DFT results

When the Ge_In-H complex near the amorphous Al2O3/bixbyite In2O3(001) interface (3.7 Å into the bixbyite In2O3 from interface 1) is calculated with DFT-HSE06 (remark: one site in one model; shallow levels aren't counted), the stable charge across the gap of bixbyite In2O3 is 2 e.